Q: What does r²SCAN+rVV10 give for the surface obtained from bare rutile TiO₂(110) by removing 5.2 O per nm² and incorporating 2 Br for every O lost (1.15 nm^2 surface supercell) (remark: a rebuilt layer, which a real surface needn't reach; from a provisional projection; sensitive to the slab's thickness)?
A: The mean ICOHP of the intact Ti–O back bonds after modification, for surface Ti bonded to 1 added Br is -4.52 eV.

Task: estimate the harmonic transition-state theory on optB88-vdW//rev-vdW-DF2 result for the elementary step HCOOH* → COOH* + H* on CO-covered Ru(0001) with 5.9 preadsorbed CO per nm² (cell cross-section 1.02 nm^2) (remark: the same calculation in rev-vdW-DF2 missed its lab check on clean surfaces' barriers; the barrier may be too high, as the path starts above the reactants' lowest state).
Answer: log10 of the forward rate constant in s⁻¹ at 200 °C 8.6, log10 of the forward rate constant in s⁻¹ at 300 °C 9.4, log10 of the forward rate constant in s⁻¹ at 400 °C 9.9 and log10 of the reverse reaction rate per site in s⁻¹ at unit coverages and 300 °C 3.9

Q: What does PBEsol on r²SCAN geometries give for Au on Al's site in ScAl (space group Pm-3m) (remark: not checked against measurements)?
A: The solution energy of Au relative to bulk Au and bulk Al is -0.42 eV.

Task: estimate the r²SCAN-D4//rev-vdW-DF2 result for solid FeRu2(CO)12 (molecular crystal, space group Aea2, 4 formula units per primitive cell) (remark: the same calculation in rev-vdW-DF2 missed its lab check on differences between like compounds; melting and decomposition are ignored; this method overstates metal-organics' vapor pressures, on average over tenfold; a very soft mode may overstate the entropy and pressure).
Answer: common logarithm of the equilibrium vapor pressure in Pa at 0 °C -0.4, common logarithm of the equilibrium vapor pressure in Pa at 25 °C 1.2, common logarithm of the equilibrium vapor pressure in Pa at 50 °C 2.6, common logarithm of the equilibrium vapor pressure in Pa at 100 °C 4.8 and T_sub at a vapor pressure of 1 Torr 314 K

Task: estimate the r2SCAN meta-GGA result for an O atom (bonded to 1 Ga and 3 Zn; 3.43 Å from the defect) at an O vacancy (charge 0; the missing O was bonded to 2 Ga and 1 Zn; nearest metals Ga at 1.2 Å, Ga at 1.6 Å, Zn at 2.1 Å, Zn at 2.8 Å and Ga at 3.2 Å) in amorphous Ga-Zn-O with Ga:Zn = 1:1 (remark: not checked against measurements; a learned potential made the glass; with the core hole its sign may differ).
Answer: initial-state O 1s core-level shift (CLS) from the mean O binding energy in the defect-free film 0.47 eV and O 1s BE shift (initial state only, same atom, defective minus pristine) 0.05 eV

Q: What does rev-vdW-DF2 give for an ordered monolayer of the thiol C18H38S (R-SH → RS* + ½ H2, R = octadecyl) on bare CoSi2(111), ending in a Si-Co-Si trilayer (3.28 molecules/nm², 2 per cell) (remark: this kind of calculation missed its lab check; such changes were mostly too negative)?
A: The change in work function after coating (Δφ) is -1.59 eV.

Task: estimate the result of a collision-limit estimate on CCSD(T)//PBE0-D3(BJ) for the gas-phase reaction MgCp(SiMe3) → MgCp + SiMe3 (remark: not checked against measurements).
Answer: log10 of the upper-bound first-order rate constant (s⁻¹) in the high-pressure limit at 400 °C -1.1

Task: estimate the RPBE//rev-vdW-DF2 result for the reaction Ir(acac)3* → Ir(CH3C(O)CC(CH3)O)(acac)2* + H* on Ir(211) precovered with 5.5 CO per nm² (1.82 nm² cell, acac: acetylacetonate) (remark: any barrier to entering the layer is left out).
Answer: Ea,app (from the gas-phase reactant) 3.15 eV

Q: What does r²SCAN+rVV10 give for CH group replacing one S atom in a suspended 1T-PtS₂ monolayer (remark: a lower bound, as the guest's own compounds aren't counted; not checked against measurements)?
A: The formation energy of the defect in its neutral state, Pt-rich, with C from graphite and H from H₂ gas is 2.42 eV and the formation energy of the defect in its neutral state, S-rich, with C from graphite and H from H₂ gas is 2.97 eV.

Q: What does r²SCAN ΔSCF on r²SCAN+rVV10 geometries give for a C atom (bonded to H and 2 N; C-N 1.31 to 1.36 Å) of intact adsorbed 1,2,4-triazole on amorphous SiO2 with 4.1 F per nm² (coverage 0.69 per nm²) (remark: its lab check passed, but had no case like this; one small patch, and a learned potential made the glass; the surface is metastable, as it has a lower form)?
A: The C 1s core-level binding energy (CLBE, from the surface's pre-adsorption vacuum level, aligned to one measured peak) is 293.17 eV.

Q: What does r2SCAN meta-GGA give for aluminum-site iron in rhombohedral perovskite LaAlO₃ (spin magnetic moments of 3 and 2 μB in charge states +2 and +1, respectively) (remark: the spin is unsure; this method missed its lab check)?
A: The (+/2+) level relative to the valence band maximum is 0.71 eV and the (+/2+) level's depth below the conduction band minimum is 3.68 eV.

Q: What does r²SCAN on HSE06 geometries give for a defect pair of a hydrogen interstitial defect and zirconium-site magnesium in monoclinic ZrO₂ (space group P2₁/c, No. 14) (charge 0, spin 1/2, about C1 symmetry, nucleus: O with 1 H at 1.74 Å, 2 Zr at 2.07 to 2.12 Å and 1 Mg at 2.11 Å, 2.7 Å from the atom with the most spin) (remark: this charge is never the stable one)?
A: The ¹⁷O quadrupole coupling constant is 1.00 MHz and the N↑ − N↓ in the atom's Voronoi cell is 0.041 electrons.

Q: What does ωB97X-D3(BJ) give for the gas-phase ligand-exchange TS for SiBr₄ + SiH₂I₂ → SiBr₃I + SiH₂BrI (along the singlet reaction coordinate)?
A: The Si-Br distance (breaking bond) is 2.78 Å, the order of the breaking silicon-bromine bond from Mayer analysis is 0.43, the Si-I distance (breaking bond) is 2.54 Å, the order of the breaking silicon-iodine bond from Mayer analysis is 0.82, the length of the forming Si–I bond is 2.51 Å and the Si–I Mayer bond order (forming bond) is 0.92.

Task: estimate the r2SCAN meta-GGA result for a Si vacancy near the interface in a HfO₂/SiO₂/Si₀.₇₅Ge₀.₂₅(001) stack, Si₀.₇₅Ge₀.₂₅ strained to Si (Si₀.₇₅Ge₀.₂₅ side of interface 4, 1.6 Å in, lower Si₀.₇₅Ge₀.₂₅ (001) face against SiO₂, 4 Si first neighbours) (remark: one site in one model; one charge is only metastable; the defect moves or rebonds away from this site; includes a wider rearrangement of the stack; not converged with the cell's size; the same calculation in HSE06 missed its lab check).
Answer: (+2/0) charge transition level above the VBM of Si₀.₇₅Ge₀.₂₅ -0.97 eV and (+1/0) charge transition level above the VBM of Si₀.₇₅Ge₀.₂₅ -0.68 eV

Q: What does r²SCAN+rVV10//rev-vdW-DF2 give for the sublimation 1/2 Mg2(C10H18N2P)4(s) → MgC20H36N4P2(g) (C10H18N2P has SMILES CC(C)(C)c1n[n-]c(C(C)(C)C)p1) (P21/c molecular crystal, primitive cell of 2 formula units, disorder represented by an ordered model) (remark: the same calculation in rev-vdW-DF2 missed its lab check on differences between like compounds)?
A: The electronic energy change on sublimation (no vibrational terms) is 228.3 kJ mol⁻¹ and the enthalpy of sublimation at 298 K, estimated as the static sublimation energy minus 2RT is 223.3 kJ mol⁻¹.

Task: estimate the r2SCAN meta-GGA result for substitutional Cr on the Ge site at the 30° Shockley partial dislocation in cubic Ge (space group Fd3̄m, No. 227) (Burgers vector 1/6⟨112⟩, line along ⟨110⟩, glide plane (111), core structure: glide set, with its core atoms paired along the line, one defect per 16.1 Å of line) (remark: this method missed its lab check in Si).
Answer: dislocation binding energy of the defect with charge -1, positive if attractive 0.79 eV